Computed values

Mn2Pd4InSn (R-3m), neutral In vacancy, 32-atom cell; PBEsol; average outward relaxation of the first-neighbor shell around the defect: -0.122 Å; largest host-atom relaxation distance: 0.126 Å
orthorhombic PtCu$_{3}$Zn$_{4}$ (Pmma), neutral Zn vacancy (V$_\text{Zn}$) (site 1 of 2), 32-atom cell; r2SCAN; average outward relaxation of the first-neighbor shell around the defect: -0.033 Å; largest host-atom relaxation distance: 0.068 Å
monoclinic Sc$_{3}$Bi$_{2}$Se (C2/m), neutral Bi vacancy (V$_\text{Bi}$) (site 3 of 3), 36-atom cell; r2SCAN; average outward relaxation of the first-neighbor shell around the defect: 0.045 Å; largest host-atom relaxation distance: 0.108 Å
FePtPdNi5 (Pmmm), neutral Pt-on-Pd antisite, 32-atom cell; r2SCAN; average outward relaxation of the first-neighbor shell around the defect: -0.002 Å; largest host-atom relaxation distance: 0.012 Å
monoclinic Zr$_{5}$P$_{2}$Se$_{4}$ (C2/m), neutral P-on-Se antisite (P$_\text{Se}$) (6-fold site), 33-atom cell; r2SCAN+D3(BJ); average outward relaxation of the first-neighbor shell around the defect: -0.122 Å; largest host-atom relaxation distance: 0.134 Å
YFe2BSi (I4mm), neutral Si-on-B antisite, 25-atom cell; r2SCAN; average outward relaxation of the first-neighbor shell around the defect: 0.170 Å; largest host-atom relaxation distance: 0.171 Å
pyrite-type CdSe$_{2}$, neutral Cd vacancy (V$_\text{Cd}$), 24-atom cell; r2SCAN; average outward relaxation of the first-neighbor shell around the defect: -0.040 Å; largest host-atom relaxation distance: 0.069 Å
BaRhCu2 (R3m), neutral Rh vacancy, 32-atom cell; r2SCAN; average outward relaxation of the first-neighbor shell around the defect: 0.002 Å; largest host-atom relaxation distance: 0.268 Å
trigonal MoPd$_{2}$Au$_{2}$ (P$\bar{3}$m1), neutral Mo vacancy (V$_\text{Mo}$), 35-atom cell; r2SCAN; average outward relaxation of the first-neighbor shell around the defect: -0.020 Å; largest host-atom relaxation distance: 0.165 Å
rhombohedral AgNO$_{3}$ (R$\bar{3}$c), neutral N vacancy (V$_\text{N}$), 30-atom cell; HSE06; average outward relaxation of the first-neighbor shell around the defect: -0.510 Å; largest host-atom relaxation distance: 1.114 Å
orthorhombic LaCu$_{10}$In (Pmmm), neutral Cu vacancy (V$_\text{Cu}$) (site 4 of 5), 24-atom cell; r2SCAN; average outward relaxation of the first-neighbor shell around the defect: -0.037 Å; largest host-atom relaxation distance: 0.380 Å
tetragonal Au$_{6}$Cu (P4/mmm), neutral Au vacancy (V$_\text{Au}$) (8-fold site), 28-atom cell; r2SCAN; average outward relaxation of the first-neighbor shell around the defect: -0.054 Å; largest host-atom relaxation distance: 0.054 Å
ordered In0.2Ga0.2Al0.6P (Cm, No. 8), neutral antisite gallium on the aluminum sublattice (site 1 of 3), 30 atoms per supercell; r2SCAN; average outward relaxation of the first-neighbor shell around the defect: 0.002 Å; largest host-atom relaxation distance: 0.004 Å
trigonal Ba$_{2}$Rh (P$\bar{3}$m1), neutral Ba vacancy (V$_\text{Ba}$) (site 1 of 3), 36-atom cell; r2SCAN; average outward relaxation of the first-neighbor shell around the defect: 0.363 Å; largest host-atom relaxation distance: 0.528 Å
tetragonal TaCuAl$_{6}$ (P4/mmm), neutral Cu vacancy (V$_\text{Cu}$), 32-atom cell; r2SCAN; average outward relaxation of the first-neighbor shell around the defect: -0.016 Å; largest host-atom relaxation distance: 0.031 Å
cubic Nb$_{6}$WRh (Pm$\bar{3}$), neutral Rh-on-Nb antisite (Rh$_\text{Nb}$), 32-atom cell; r2SCAN; average outward relaxation of the first-neighbor shell around the defect: -0.017 Å; largest host-atom relaxation distance: 0.092 Å